Within DFT-r2SCAN, a freestanding 1.12-nm-thick (110)-oriented thin film of tungsten (Im3̄m) (slab of 5 atomic layers, ordered H adlayer (7 atoms/nm²) on the top surface) is found to have an adsorption height of H relative to the highest film atom of 1.06 angstrom and a smallest H adatom–W nearest-neighbour separation of 1.92 angstrom.
Within DFT-r2SCAN, a freestanding 1.24-nm-thick (111)-oriented thin film of titanium disilicide (Fddd) (cell setting a shortest and c longest, 20 layers thick, Si termination top and bottom with the cut 0.28 Å above the next Si layer, ordered adsorbed H at 4.4 nm⁻² on the top side only) is found to have an adsorption height of H relative to the highest film atom of 0.32 angstrom and a smallest H adatom–Si nearest-neighbour separation of 1.53 angstrom.